First-principles data

| Compound | Space group | Functional | Remark | Result |
|---|---|---|---|---|
| Cu2PtMn | I4/mmm | DFT (r2SCAN) | without LO-TO splitting | highest-frequency Γ mode without LO–TO splitting 237 cm^-1 |
| NbHf2Zr3N6 | P3m1 | DFT (PBEsol) | - | elastic tensor component C33 434.9 GPa; elastic tensor component C44 208.3 GPa; Poisson's ratio from the Hill-averaged bulk and shear moduli 0.262; polycrystalline longitudinal sound velocity 7.121 km s⁻¹; polycrystalline shear wave velocity 4.042 km s⁻¹; Debye temperature ΘD from the average sound velocity 593.7 K |
| Mo3WN4 | P-3m1 | optB88-vdW | - | atomic volume 10 A^3/atom |
| InGaMo2O8 | P-3m1 | DFT (PBEsol) | - | bulk modulus 43 GPa |
| RbAu | Fm-3m | DFT (r2SCAN) | without LO-TO splitting | highest-frequency Γ mode without LO–TO splitting 69 cm^-1 |
| AlGaAs2 | Pmm2 | DFT (r2SCAN) | - | formation energy per atom -0.5 eV atom⁻¹ |
| rhodium bromide | C2/m | vdW-DF2 | - | lowest q = 0 optical phonon frequency ν_opt (minus sign if imaginary) 69.14 cm^-1 |
| Al3N2P | P3m1 | revTPSS | - | atomic volume 13 A^3/atom |